Relaxed structures from a DFT study of these cases:
- Hf in place of one Si atom in the top plane of the Si-terminated hexagonal MoSi2(10-11) surface
- Hf in place of one Si atom 0.6 Å below the Si-terminated hexagonal MoSi2(10-11) surface
- Hf in place of one Si atom 2.7 Å below the Si-terminated hexagonal MoSi2(10-11) surface
- Hf in place of one Si atom 4.5 Å below the Si-terminated hexagonal MoSi2(10-11) surface

They can include metastable forms, forms that only their symmetry keeps from distorting, and reference structures, such as a clean host or a free molecule. Many lattices were held, and may come from another functional. Learned potentials proposed many of the starting structures, and made any amorphous part.

A slab (1 Hf, 18 Mo and 39 Si atoms), relaxed in rev-vdW-DF2 with the first 18 atoms held:
58
Lattice="8.0505 0 0 -2.6412 8.8361 0 0 0 23.8" pbc="T T F"
Si 4.406 2.539 5.5
Si 6.859 3.272 5.518
Si 3.085 6.957 5.5
Si 5.538 7.69 5.518
Si 1.932 0.578 6.096
Si 0.611 4.996 6.096
Mo 4.406 0.114 6.648
Si 6.879 0.835 6.639
Mo 3.085 4.532 6.648
Si 5.559 5.253 6.639
Mo 0.622 2.592 7.217
Mo -0.699 7.01 7.217
Si 3.085 2.107 7.795
Mo 5.548 2.862 7.786
Si 1.764 6.525 7.795
Mo 4.228 7.28 7.786
Si 0.632 0.189 8.338
Si -0.689 4.607 8.338
Si 5.498 0.478 8.891
Si 1.748 4.175 8.877
Si 4.178 4.897 8.896
Si 0.428 8.591 8.871
Si 7.309 2.181 9.501
Si 5.988 6.6 9.502
Si 4.209 2.443 10.047
Si 2.886 6.863 10.049
Mo 1.734 1.724 10.07
Mo 0.408 6.136 10.068
Mo 5.979 4.207 10.61
Mo 4.659 8.627 10.609
Mo 4.185 0.037 11.174
Si 0.39 3.703 11.217
Mo 2.857 4.475 11.208
Si -0.919 8.123 11.212
Si 5.956 1.782 11.744
Si 4.651 6.193 11.75
Si 0.328 1.341 12.333
Si -0.976 5.763 12.318
Si 2.808 2.107 12.365
Si 1.525 6.504 12.384
Si 3.285 8.252 13.035
Si 4.593 3.821 13.064
Mo 7.053 3.311 13.406
Mo 5.731 7.735 13.375
Si 1.509 4.068 13.515
Si 0.159 8.471 13.506
Mo 4.582 1.366 14.026
Mo 3.358 5.806 14.135
Mo 1.468 1.627 14.516
Mo 0.134 6.098 14.516
Si 5.832 5.321 14.779
Si 7.078 0.988 14.912
Si 1.904 7.809 15.173
Si 3.231 3.338 15.285
Si 4.546 7.537 15.743
Si -1.14 8.043 15.722
Si 5.737 2.863 15.805
Hf 0.294 3.649 15.907

A slab (1 Hf, 18 Mo and 39 Si atoms), relaxed in rev-vdW-DF2 with the first 18 atoms held:
58
Lattice="8.0505 0 0 -2.6412 8.8361 0 0 0 23.8" pbc="T T F"
Si 4.406 2.539 5.5
Si 6.859 3.272 5.518
Si 3.085 6.957 5.5
Si 5.538 7.69 5.518
Si 1.932 0.578 6.096
Si 0.611 4.996 6.096
Mo 4.406 0.114 6.648
Si 6.879 0.835 6.639
Mo 3.085 4.532 6.648
Si 5.559 5.253 6.639
Mo 0.622 2.592 7.217
Mo -0.699 7.01 7.217
Si 3.085 2.107 7.795
Mo 5.548 2.862 7.786
Si 1.764 6.525 7.795
Mo 4.228 7.28 7.786
Si 0.632 0.189 8.338
Si -0.689 4.607 8.338
Si 5.497 0.481 8.896
Si 1.749 4.171 8.872
Si 4.179 4.897 8.894
Si 0.426 8.594 8.874
Si 7.308 2.183 9.503
Si 5.988 6.602 9.501
Si 2.881 6.859 10.049
Mo 1.728 1.719 10.071
Si 4.205 2.442 10.052
Mo 0.408 6.133 10.072
Mo 5.982 4.208 10.606
Mo 4.656 8.627 10.61
Mo 4.179 0.052 11.185
Si 0.4 3.71 11.222
Mo 2.862 4.456 11.188
Si -0.922 8.121 11.217
Si 4.639 6.187 11.737
Si 5.958 1.789 11.753
Si 0.343 1.345 12.32
Si -0.986 5.758 12.339
Si 2.816 2.092 12.411
Si 1.449 6.523 12.38
Si 3.271 8.259 13.014
Si 4.567 3.799 13.085
Mo -0.987 3.324 13.393
Mo 5.729 7.724 13.371
Si 1.514 4.038 13.537
Si 0.155 8.489 13.541
Mo 3.281 5.842 13.988
Mo 4.636 1.388 14.106
Mo 1.423 1.627 14.521
Mo 0.097 6.052 14.556
Si 7.104 0.914 14.771
Si 5.718 5.299 14.816
Si 1.915 7.788 15.168
Hf 3.207 3.556 15.622
Si 4.471 7.429 15.731
Si -1.206 8.031 15.74
Si 5.896 3.015 15.799
Si 0.196 3.582 15.754

A slab (1 Hf, 18 Mo and 39 Si atoms), relaxed in rev-vdW-DF2 with the first 18 atoms held:
58
Lattice="8.0505 0 0 -2.6412 8.8361 0 0 0 23.8" pbc="T T F"
Si 4.406 2.539 5.5
Si 6.859 3.272 5.518
Si 3.085 6.957 5.5
Si 5.538 7.69 5.518
Si 1.932 0.578 6.096
Si 0.611 4.996 6.096
Mo 4.406 0.114 6.648
Si 6.879 0.835 6.639
Mo 3.085 4.532 6.648
Si 5.559 5.253 6.639
Mo 0.622 2.592 7.217
Mo -0.699 7.01 7.217
Si 3.085 2.107 7.795
Mo 5.548 2.862 7.786
Si 1.764 6.525 7.795
Mo 4.228 7.28 7.786
Si 0.632 0.189 8.338
Si -0.689 4.607 8.338
Si 5.491 0.474 8.887
Si 1.749 4.174 8.878
Si 4.179 4.904 8.901
Si 0.415 8.601 8.852
Si 7.311 2.183 9.499
Si 5.993 6.602 9.511
Si 4.193 2.449 10.035
Mo 1.722 1.728 10.07
Mo 0.413 6.124 10.07
Si 2.884 6.87 10.089
Mo 5.979 4.204 10.634
Mo 4.683 8.625 10.598
Mo 4.121 0.067 11.123
Si 0.405 3.675 11.231
Mo 2.869 4.448 11.197
Si -0.9 8.115 11.234
Si 5.96 1.811 11.706
Si 4.669 6.211 11.789
Si -0.937 5.748 12.347
Si 0.355 1.294 12.382
Si 2.827 2.09 12.39
Si 1.486 6.45 12.39
Si 4.624 3.827 13.035
Hf 3.33 8.31 13.068
Mo -0.968 3.284 13.42
Mo -2.124 7.722 13.44
Si 1.5 4.038 13.541
Si 0.299 8.485 13.564
Mo 3.321 5.744 14.114
Mo 4.627 1.476 14.222
Mo 1.507 1.647 14.578
Mo 0.151 6.044 14.587
Si 5.82 5.315 14.825
Si 7.181 1.073 15.002
Si 3.241 3.389 15.213
Si 1.875 7.736 15.368
Si 4.488 7.48 15.667
Si 5.892 3.113 15.849
Si 0.207 3.619 15.783
Si -1.13 8.08 15.8

A slab (1 Hf, 18 Mo and 39 Si atoms), relaxed in rev-vdW-DF2 with the first 18 atoms held:
58
Lattice="8.0505 0 0 -2.6412 8.8361 0 0 0 23.8" pbc="T T F"
Si 4.406 2.539 5.5
Si 6.859 3.272 5.518
Si 3.085 6.957 5.5
Si 5.538 7.69 5.518
Si 1.932 0.578 6.096
Si 0.611 4.996 6.096
Mo 4.406 0.114 6.648
Si 6.879 0.835 6.639
Mo 3.085 4.532 6.648
Si 5.559 5.253 6.639
Mo 0.622 2.592 7.217
Mo -0.699 7.01 7.217
Si 3.085 2.107 7.795
Mo 5.548 2.862 7.786
Si 1.764 6.525 7.795
Mo 4.228 7.28 7.786
Si 0.632 0.189 8.338
Si -0.689 4.607 8.338
Si 5.496 0.477 8.907
Si 1.774 4.173 8.891
Si 4.17 4.919 8.89
Si 0.435 8.58 8.887
Si 7.296 2.15 9.464
Si 5.983 6.615 9.502
Mo 1.754 1.673 10.051
Si 4.218 2.425 10.068
Mo 0.42 6.193 10.06
Si 2.907 6.876 10.061
Mo 5.905 4.226 10.578
Mo 4.658 8.631 10.635
Mo 4.202 0.055 11.227
Mo 2.982 4.511 11.236
Si -0.902 8.128 11.232
Hf 0.428 3.751 11.272
Si 5.998 1.813 11.767
Si 4.675 6.233 11.755
Si 0.345 1.278 12.416
Si 2.792 2.123 12.419
Si -1.001 5.775 12.372
Si 1.517 6.462 12.417
Si 4.602 3.828 13.081
Si 3.289 8.242 13.059
Mo -2.296 7.738 13.412
Mo 7.038 3.312 13.522
Si 0.185 8.47 13.552
Si 1.509 4.075 13.731
Mo 4.629 1.368 14.107
Mo 3.331 5.809 14.148
Mo 1.462 1.622 14.608
Mo 0.122 6.075 14.597
Si 7.093 0.927 14.849
Si 5.784 5.336 14.832
Si 1.922 7.785 15.205
Si 3.29 3.337 15.251
Si 5.841 3.051 15.824
Si 4.55 7.494 15.792
Si -1.146 8.034 15.786
Si 0.172 3.589 15.884
